r2SCAN+rVV10 run on K₃Mn₂OsH₉ (potassium manganese osmium hydride) (space group P6₃/mmc) finished: maximum on-site magnetic moment = 3.64 μB, Js = 0.00 T, energy gain of the FM state over the most stable alternative spin configuration = -143 meV per magnetic atom
r²SCAN run on T′-La₂CuO₄ (space group I4/mmm) (remark: the magnetic order is undecided) finished: maximum on-site magnetic moment = 0.08 μB, Js = 0.01 T, abs(P(EF)) = 9 %, energy gain of the FM state over the most stable alternative spin configuration = 3 meV per magnetic atom [experiment: La2CuO4 (Cmce): ordered moment 0.48 μB (for Cu)]